DFT results

formula & symmetry & theory & remark & heat of formation [eV per atom] \\
\hline
HfNbTi2C4 & P2/m & optB86b-vdW & - & -0.89 \\
ordered LaAl$_{0.5}$In$_{1.5}$Te$_{3}$ & Cm & DFT-HSE06 & doubtful: it includes the strain energy of another functional's geometry & -0.86 \\